Simulation summary

compound & space group & case & theory & remark & result \\
\hline
TaP(112̄0) & P6̄m2 & 11.6 Å film & DFT (LDA) & doubtful: it includes the strain energy of another functional's geometry & surface energy 2.88 J/m2 \\
Ta2BP & R-3m & (11-20) surface, 5.0 Å film & DFT-PBEsol & - & mean distance to the closest neighbouring atom 2.282 angstrom; geometric slab thickness excluding atomic radii 3.885 angstrom; closest atom–atom distance 2.141 angstrom \\